Simulation summary

Fe2VO5 [C2/c] by r2SCAN+U -> density 4.10 g/cm³
Hf₂Sc₂B₅C [P3̄m1] by DFT (r2SCAN) -> density 7.55 g/cm³, energy above competing phases 26 meV/atom, cohesive energy 6.87 eV/atom, states at Fermi level 0.27 per eV per atom
Rb₂BaO₄ [I4̄2d] by DFT (r2SCAN) -> density 4.30 g/cm³, energy above competing phases 30 meV/atom, cohesive energy 3.64 eV/atom
intermetallic TiNi₆Ga [P4/mmm] by DFT (r2SCAN) -> density 8.70 g/cm³, energy above competing phases -3 meV/atom, cohesive energy 4.81 eV/atom, states at Fermi level 0.59 per eV per atom
Ta5Co2B12 [Immm] by DFT (r2SCAN) -> density 11.38 g/cm³, energy above competing phases 53 meV/atom, cohesive energy 7.11 eV/atom, states at Fermi level 0.25 per eV per atom
Ca₂SbTeI₅ [C2/m] by r2SCAN+rVV10 -> density 4.54 g/cm³, energy above competing phases 8 meV/atom, cohesive energy 3.20 eV/atom
boron nitride [P6₃mc] by r2SCAN+rVV10 -> density 3.51 g/cm³, energy above competing phases 31 meV/atom, cohesive energy 6.93 eV/atom [measured: BN (amorphous): density = 2.28 g/cm³; BN (phase not stated): cohesive energy = 6.68 eV per atom (bulk 3D crystal)]
TaNi6Al [Fm-3m] by DFT (r2SCAN) -> density 10.13 g/cm³, energy above competing phases 36 meV/atom, cohesive energy 5.31 eV/atom, states at Fermi level 0.16 per eV per atom
ZnSrPF [P4/nmm] by DFT (r2SCAN) -> density 4.64 g/cm³, energy above competing phases -8 meV/atom, cohesive energy 4.00 eV/atom
BaIrAl4Si2 [P4/mmm], no spin by DFT (PBE) -> density 5.30 g/cm³, cohesive energy 4.55 eV/atom, states at Fermi level 0.28 per eV per atom
strontium iron ruthenium oxide Sr₂FeRuO₆ [I4/m] by DFT (r2SCAN) -> density 5.91 g/cm³, energy above competing phases -43 meV/atom
MoS2Br3 [P-1] by r2SCAN+U+rVV10 -> density 4.32 g/cm³, energy above competing phases 199 meV/atom
TbRhIn5 [P4/mmm] by DFT (r2SCAN) -> density 8.70 g/cm³, energy above competing phases -26 meV/atom, states at Fermi level 0.32 per eV per atom
intermetallic Na₄AuTlSn₃ [Cc] by DFT (PBE) -> density 5.23 g/cm³, cohesive energy 2.34 eV/atom
lithium iron fluoride LiFeF₆ [R3̄] by DFT (PBE) -> density 2.86 g/cm³, energy above competing phases -133 meV/atom, cohesive energy 3.81 eV/atom
thulium bismuth oxide TmBiO₃ [R3c] by DFT (r2SCAN) -> density 9.25 g/cm³, energy above competing phases 40 meV/atom
rubidium sodium gallium arsenide Rb₂NaGaAs₂ [Pmma] by rev-vdW-DF2 -> density 3.56 g/cm³, energy above competing phases 109 meV/atom, states at Fermi level 0.16 per eV per atom
potassium copper oxide KCu₃O₂ [R3m] by DFT (r2SCAN) -> density 3.23 g/cm³, energy above competing phases 61 meV/atom, cohesive energy 3.78 eV/atom
W5B4 [P-4m2] by DFT (r2SCAN) -> density 16.19 g/cm³, energy above competing phases 16 meV/atom, cohesive energy 7.50 eV/atom, states at Fermi level 0.33 per eV per atom
cesium palladium phosphide Cs₃Pd₂P₄ [Amm2] by DFT (r2SCAN) -> density 3.76 g/cm³, energy above competing phases 101 meV/atom, cohesive energy 3.17 eV/atom, states at Fermi level 0.62 per eV per atom
Ag2Zr5Se11 [C2/m] by r2SCAN+rVV10 -> density 5.77 g/cm³, energy above competing phases 39 meV/atom, cohesive energy 4.96 eV/atom
strontium nickel cobalt oxide Sr₂NiCoO₅ [Ima2] by r2SCAN+U -> density 5.23 g/cm³, states at Fermi level 0.23 per eV per atom
VCrB8 [P2/m] by DFT (r2SCAN) -> density 4.17 g/cm³, cohesive energy 6.06 eV/atom, states at Fermi level 0.213 per eV per atom
intermetallic Y₃Ni₂CuGa₃ [P6̄2m] by DFT (r2SCAN) -> density 6.76 g/cm³, energy above competing phases 31 meV/atom, cohesive energy 4.38 eV/atom, states at Fermi level 0.66 per eV per atom
niobium vanadium sulfide NbVS₄ [Pm] by r2SCAN+rVV10 -> density 4.01 g/cm³, energy above competing phases 39 meV/atom, cohesive energy 5.13 eV/atom
lithium manganese platinum silicide LiMnPtSi [F4̄3m] by DFT (r2SCAN) -> density 8.79 g/cm³, energy above competing phases 21 meV/atom, cohesive energy 4.42 eV/atom, states at Fermi level 0.15 per eV per atom
Si₄As₂S₁₁ [C2] by DFT (r2SCAN) -> density 1.46 g/cm³, energy above competing phases 28 meV/atom, cohesive energy 3.91 eV/atom
intermetallic UPd₂Al₂ [P4/nmm] by DFT (r2SCAN) -> density 8.94 g/cm³, energy above competing phases 90 meV/atom, cohesive energy 4.82 eV/atom, states at Fermi level 0.69 per eV per atom
scheelite-type scandium vanadate [I4₁/a] by DFT (r2SCAN) -> density 4.25 g/cm³, energy above competing phases 24 meV/atom, cohesive energy 6.46 eV/atom [measured: ScVO4 (I41/amd): density = 3600 kg/m³]
potassium barium sulfide K₂Ba₂S₃ [I2₁3] by DFT (r2SCAN) -> density 3.50 g/cm³, cohesive energy 3.95 eV/atom
lead beryllium oxide Pb₂BeO₃ [R32] by r2SCAN+rVV10 -> density 6.83 g/cm³, energy above competing phases 129 meV/atom, cohesive energy 4.83 eV/atom
intermetallic Sm₄Mg₁₄Ni₃Cd₃ [Pm] by DFT (r2SCAN) -> density 4.53 g/cm³, energy above competing phases 34 meV/atom, states at Fermi level 0.54 per eV per atom